Computed values

compound & system & method & remark & result \\
\hline
SiO$_{2}$(101) (α-cristobalite, single SiOH: 4.9 nm⁻²) & O atom (in CrHO3; bonded to Cr; one of 2 alike) of the adsorbed product of the step O-CrO2Cl* + H2O → O-CrO2(OH)* + HCl (earlier: CrO2Cl2 binds at O-H and loses Cl as HCl), adsorbate coverage of 0.61 per nm² & r²SCAN ΔSCF on r²SCAN+rVV10 geometries & its lab check passed, but had no case like this; the product may have lower forms & initial-state part of the O 1s shift (relative to the substrate's own line) 0.72 eV \\
hydroxylated monoclinic HfO$_{2}$ (-111) facet with 2.3 terminal OH and 2.3 μ-OH groups per nm² & O atom (in C5CrO5; bonded to C; O-C 1.15 Å) of the adsorbed product of the step Cr(CO)6 → Cr(CO)5* + CO, adsorbate coverage of 0.76 per nm² & r²SCAN ΔSCF on r²SCAN+rVV10 geometries & not checked against measurements; the product may have lower forms & initial-state part of the O 1s shift (relative to O bonded to C in gaseous Cr(CO)6) -0.87 eV \\
cuprite copper(I) oxide & Zn incorporated on the Cu sublattice adjacent to Zn incorporated on the Cu sublattice, charge 0, atom: O with 3 Cu at 1.82 to 1.89 Å and 1 Zn at 1.96 Å, 2.0 Å from the defect & r²SCAN ΔSCF & such values missed their lab check & initial-state part of the O 1s shift (relative to the perfect crystal) -0.31 eV \\
hydroxyl-covered (0001) face of alpha-Al$_{2}$O$_{3}$ bearing 15.3 bridged OH groups per square nanometre & O atom (in a molecule with no bond to the surface; bonded to C; accepting 2 H bonds from O) of intact adsorbed butanal, adsorbate coverage of 0.73 per nm² & r²SCAN ΔSCF on r²SCAN+rVV10 geometries & - & initial-state part of the O 1s shift (relative to the substrate's own line) 2.16 eV \\